reaction Ti(CH3CH(CH3)OH)(CH3CH(CH3)O)(NH2)* → Ti(CH3CH(CH3)O)(NH2)* + CH3CH(CH3)OH* on N/Ti-terminated TiN(100) by r²SCAN+rVV10//rev-vdW-DF2 (remark: this method puts whole depositions too far uphill) -> reaction energy (each species adsorbed separately) 0.05 eV
aqueous cleavage of the Si-Si bond of Si(BH3⁻)(SiH3)(OH)-SiH3 (a cluster model of silicon with boron) by F⁻, microsolvated by 3 additional H2O, c(etchant) = 1 mol/L, direct path without an adduct by r²SCAN-D4/SMD//B3LYP-D4 (remark: this method missed its lab check; continuum solvation is poor at so high a charge) -> Gibbs energy of the reactant complex relative to the separated reactants (25 °C) 19.9 kJ/mol, Gibbs energy of the first transition state relative to the separated reactants (Si-F forms and Si-Si breaks, 25 °C) 86.7 kJ/mol, Gibbs energy of the intermediate relative to the separated reactants (with the bond broken and a new group on the center, 25 °C) 51.6 kJ/mol, Gibbs energy of the second transition state relative to the separated reactants (H transfer, 25 °C) 49.5 kJ/mol, Gibbs energy of the product complex relative to the separated reactants (25 °C) -36.1 kJ/mol
antipolar Pbca HfO2 with a cation-site Sc fraction of 6.25% and O-site vacancy fractions of 1.56% compensating plus 3.12% uncompensated, cell and ions relaxed to zero stress, single Hf30Sc2O61 SQS cell by DFT (LDA) (remark: not checked against measurements) -> energy relative to the polar Pca21 phase -16.2 meV per formula unit
gaseous ZrCl(OMe)2, name: chlorodimethoxozirconium by binary-encounter-Bethe (BEB) theory on Hartree-Fock orbitals with an ωB97M-V threshold (remark: not checked against measurements; Hartree-Fock's electronic state may differ from DFT's) -> peak total electron-impact ionization cross section 15.9 Å², electron energy at the peak of the ionization cross section 79 eV